Computed values

When the point defect P_i in Al2Au (Fm-3m, No. 225) (P kicks out one Au and occupies its site, P2 partial pressure of 1 bar, neglecting compound formation) is calculated with r2SCAN (remark: not checked against measurements; the lowest interstitial has a host atom off its site, which may take a high barrier to reach; in the undisturbed crystal it would dissolve less, bind to vacancies more strongly and perhaps move faster), the common logarithm of the equilibrium P-to-host atom ratio in solid solution at 100 °C is -14.6, the common logarithm of the equilibrium P-to-host atom ratio in solid solution at 400 °C is -9.8 and the common logarithm of the equilibrium P-to-host atom ratio in solid solution at 800 °C is -7.5.